Calculated properties

We ran RPBE on rescaled rev-vdW-DF2 geometries on substitutional Ti at the Ni site 5.0 Å below the Ni/Si-terminated NiSi(010) surface (unit cell with b < a < c) (remark: the same calculation in rev-vdW-DF2 missed its lab check on pure metals) and found that its substitution energy (Ti taken from solid Ti, Ni returned to ferromagnetic solid Ni) is 1.31 eV. When an ordered monolayer of the phosphonic acid C4H11O3P (R-PO(OH)2 → RPO3H* + H*, R = butyl, H* on a surface anion) on bare wurtzite ZnO(10-10) (grafting density 2.98 molecules/nm², 1 per simulation cell) is calculated with r2SCAN+rVV10 on rev-vdW-DF2 geometries (remark: this kind of calculation missed its lab check; such changes were mostly too negative), the change in work function on coating (the step in the vacuum level, with no band bending) is -0.43 eV. We ran r2SCAN with HSE06 band edges on a Ti dopant on an Al site in AlN (chemical potentials referenced to the elemental phases) (remark: not checked against measurements) and found that its formation energy with Fermi level in mid gap is 0.43 eV and its most stable charge with Fermi level in mid gap is 1 e. When an O atom (bonded to C, and to 2 Mo of the surface) of intact adsorbed acetic acid on Mo(110) with one threefold-site O atom per two top-layer Mo atoms (2×1 periodicity) (θ = 0.89 nm⁻²) is calculated with PBEsol ΔSCF on r2SCAN+rVV10 geometries (remark: not checked against measurements), the core-level O 1s binding-energy shift (relative to O bonded to C in gaseous AcOH, after adding the adsorbate-free surface's work function) is -0.14 eV. When CCCHCHCHCHCHO(ads) → CHCHCHCHCHCC(ads) + O(ads) on the Cu(111) surface is calculated with optB88-vdW//rev-vdW-DF2 (remark: not checked against measurements), the reaction energy (each species adsorbed separately) is 0.81 eV. We ran transition-state theory on HSE06-D3(BJ)//r2SCAN+rVV10 on BCl3 adsorbed on adsorbate-free Si0.5Ge0.5(100) with p(2×2) dimer buckling (1.22 nm² supercell) (remark: not checked against measurements; one random arrangement of the alloy) and found that its Arrhenius activation energy of molecular desorption (250 °C) is 0.46 eV, its log10 of the rate constant of molecular desorption in s⁻¹ (150 °C) is 9.9, its log10 of the rate constant of molecular desorption in s⁻¹ (250 °C) is 10.9, its log10 of the rate constant of molecular desorption in s⁻¹ (350 °C) is 11.6 and its log10 of the rate constant of molecular desorption in s⁻¹ (450 °C) is 12.1. When a PtAl2(310) slab in Fm-3m, no. 225 is calculated with optB88-vdW//rev-vdW-DF2 (remark: not checked against measurements), the surface energy is 1.73 J/m2. We ran a collision-limit estimate on CCSD(T)//PBE0-D3(BJ) on the gas-phase reaction ZnMe(NHMe) → ZnMe + NHMe (remark: not checked against measurements) and found that its log10 of an upper bound on the high-pressure rate constant in s⁻¹ (200 °C) is -19.1, its log10 of an upper bound on the high-pressure rate constant in s⁻¹ (300 °C) is -12.7 and its log10 of an upper bound on the high-pressure rate constant in s⁻¹ (400 °C) is -8.2. When SnF3(C2H4)⁺ formation from gas-phase SnF4(C2H4) (e⁻ + SnF4(C2H4) → SnF3(C2H4)⁺ + F + 2e⁻) is calculated with B2GP-PLYP-D3(BJ)//ωB97X-D3(BJ) (remark: not checked against measurements), the thermochemical threshold energy at 0 K is 12.62 eV. When Ge in place of one Ni atom in the top plane of the ferromagnetic Ni(111) surface is calculated with BEEF-vdW on rescaled rev-vdW-DF2 geometries (remark: the same calculation in rev-vdW-DF2 missed its lab check on pure metals), the substitution energy (Ge taken from solid Ge, Ni returned to ferromagnetic solid Ni) is -1.47 eV and the segregation energy (from the like site 4.0 Å deep, negative if this site is favored) is -0.70 eV. When one N atom replacing one O atom in a-InGaZnO4 cooled at a rate of 270 K ps⁻¹ (O site with bonds of 1.90 Å to Ga, 1.98 and 2.05 Å to Zn and 2.19 Å to In before substitution) is calculated with r²SCAN (remark: a learned potential made the glass; not checked against measurements, and a related check on crystals missed; a single hole may be bound too weakly; one site in one model), the transition level below conduction band (+1/0) is 0.77 eV, the transition level below conduction band (0/-1) is 0.48 eV, the transition level above valence band (+1/0) is 0.75 eV and the transition level above valence band (0/-1) is 1.04 eV. When the abstraction ZrF4(g) + CH3(g) → ZrF3(g) + CH3F(g) is calculated with CCSD(T)//ωB97X-D3(BJ) (remark: the same calculation in ωB97M-V missed its lab check on transition metals' reaction enthalpies), the reaction enthalpy at 298 K is 197.5 kJ/mol. We ran HSE06-D3(BJ)//r2SCAN+rVV10 on (dimethylamino)dimethyl(3,3,3-trifluoropropyl)silane adsorbed on amorphous Al2O3 surface with an OH density of 7.2 nm⁻² (1.11 nm² supercell) (remark: not checked against measurements; one patch of a glass that a learned potential made; the slab has a lower form) and found that its molecular adsorption energy (negative if bound) is -1.34 eV. When gas-phase WCl2Br3 fragmenting into WClBr3 and atomic chlorine is calculated with B2GP-PLYP-D3(BJ)//ωB97X-D3(BJ) (remark: not checked against measurements), the bond dissociation energy at 0 K is 2.83 eV. We ran HSE06-D3(BJ)//r2SCAN+rVV10 on the etch step (*CH2)(*O)2SiF + HCl(g) → (*O)2SiClF + *CH3 (HCl breaking the Si-C back bond; CH2 in place of one of the site's O neighbours) on OH-covered SiO2 (101) surface (α-cristobalite model) with 4.9 (Si-O)3Si-OH groups per nm² (1.63 nm² surface cell) (remark: not checked against measurements) and found that its adsorption energy before reaction (negative if bound) is -0.48 eV and its reaction energy (from the separated reactants to the product) is 0.27 eV. We ran PBE0-D3(BJ)//ωB97X-D3(BJ) on gaseous Nb(O)H2 (name: dihydridooxoniobium) (remark: not checked against measurements; a ground state's spin is unsure) and found that its adiabatic ionization energy (the cation is rearranged) is 7.86 eV.